{"formula": "Cs3PdPb5Te", "sg": "P2_1/m", "xc": "r2SCAN+rVV10", "net magnetic moment μ [μB/atom]": 0.00}
{"formula": "MnCoPtGe", "sg": "F-43m", "xc": "r2SCAN", "net magnetic moment μ [μB/atom]": 1.50}